First-principles data

compound & system & method & remark & energy of the highest point on the proposed reaction path with respect to the isolated adsorbed products [eV] \\
\hline
O3* → O2* + O* on Ru(10-15) with 8.9 × 10¹⁴ O atoms/cm² present beforehand & A = 1.35 nm² & optB88-vdW//rev-vdW-DF2 & the same calculation in rev-vdW-DF2 missed its lab check on clean surfaces' barriers; the layer rearranges into a higher form than its reference, and a lower one may exist; the search may have missed a lower arrangement of the layer; the barrier may be far too high, as the top wasn't joined to the reactant; no saddle, as the path falls straight to the products & 2.62 \\